Calculations on a free-standing (010) film of 3 cation layers cut from polar orthorhombic (Pca21) Hf0.5Zr0.5O2 (polar axis c, Hf and Zr in alternate planes, bare) with PBEsol on r2SCAN+rVV10 geometries (remark: not checked against measurements; it may have no barrier to the lower form; only metastable) yield a surface energy (mean of both faces) of 2.14 J m-2, an excess energy over the monoclinic bulk crystal (space group P21/c) of 1238.1 meV per cation and a magnitude of the vacuum potential step across the slab of 0.18 eV.
With PBEsol on r2SCAN+rVV10 geometries, we obtain for a free-standing (010) film of 6 cation layers cut from polar orthorhombic (Pca21) HfO2 (polar axis c, at +3% biaxial strain, bare) (remark: not checked against measurements; it may have no barrier to the lower form; only metastable) a surface energy (mean of both faces, relative to the equally strained crystal) of 1.75 J m-2, an energy relative to the unstrained bulk monoclinic (P21/c) phase of 637.8 meV per cation and a magnitude of the vacuum potential step across the slab of 0.00 eV.
With r2SCAN on r2SCAN+rVV10 geometries, we obtain for an unsupported 6-cation-layer (010) slab cleaved from ferroelectric o-ZrO2 (Pca21) (polar axis c, with 2 × (O added as a peroxide) on each face per 27 Å² cell) (remark: not checked against measurements) a surface energy (mean of both faces, relative to the crystal and free O2 at 0 K) of 2.06 J m-2, an energy with respect to the bulk monoclinic (P21/c) phase and isolated O2 at 0 K of 625.3 meV per cation, a bulk energy of the parent phase with respect to monoclinic P21/c bulk of 50.0 meV per cation, a peroxide formation energy per added O, referenced to the clean slab and O2 (negative = exothermic) of 0.168 eV and a magnitude of the vacuum potential step across the slab of 0.02 eV.